First-principles data

Formula  Space group  Theory  Result
Na2FeIO6  P21/c, #14  r2SCAN  splitting between the top valence band and the next same-spin band 0.14 eV
CsFeIO6  P312, #149  r2SCAN  splitting between the top valence band and the next same-spin band 0.26 eV
FrSeF6  R-3m, #166  r2SCAN  splitting between the top valence band and the next same-spin band 2.95 eV
Na2SrNpTe4  P2/m, #10  r2SCAN+rVV10  splitting between the top valence band and the next same-spin band 0.17 eV
Ti2ICl5  Amm2  r2SCAN+U+rVV10  splitting between the top valence band and the next same-spin band 0.73 eV
Ca2Al3Si3O13  P21/m, #11  r2SCAN  splitting between the top valence band and the next same-spin band 0.02 eV; energy distance to the opposite-spin VBM 0.11 eV
Li2TlPdBr6  P-1  r2SCAN+rVV10  splitting between the top valence band and the next same-spin band 0.65 eV
FeCm3O6  Cmc21, #36  r2SCAN+U  splitting between the top valence band and the next same-spin band 0.00 eV